DFT results

[PBE+D3(BJ)] titanium zirconium sulfide Ti3ZrS8 (P2/m, no. 10): density = 3.599 g/cm³, mean distance to the nearest neighbour = 2.433 Å, lattice constant a = 5.951 Å, lattice constant b = 3.436 Å, lattice constant c = 11.08 Å, β of the conventional cell = 90.10 °